Computed values

Compound & Space group & Case & Theory & Quadrupole coupling eQVzz/h of ⁶⁷Zn [MHz] & Net spin on the atom (in its Voronoi cell) [electrons] \\
\hline
monoclinic gallium oxide & - & zinc incorporated on the gallium sublattice next to magnesium incorporated on the gallium sublattice, charge -1, spin 1/2, on the Ga site with 4 O at a mean 1.84 Å and the Ga site with 6 O at a mean 2.00 Å, about C1 symmetry, nucleus: Zn with 4 O at 1.89 to 1.99 Å, part of the defect, 1.99 Å from the atom with the most spin & r2SCAN on HSE06 geometries & 23.3 & 0.014 \\
InGaZnO4 & P2/m & Li on Zn's site next to interstitial F, Ga and Zn ordered in rows, charge -1, spin 1/2, about C1 symmetry, nucleus: Zn with 5 O at 1.97 to 2.12 Å, 2.12 Å from the atom with the most spin & DD-PBE0 on HSE06 geometries & 11.3 & -0.001 \\
zincite (zinc oxide) & - & sodium incorporated on the zinc sublattice next to copper incorporated on the zinc sublattice, charge 0, spin 1, about Cs symmetry, nucleus: Zn with 4 O at 1.95 to 2.03 Å, 3.22 Å from the atom with the most spin, mean of 2 alike & r2SCAN on HSE06 geometries & 11.8 & 0.007 \\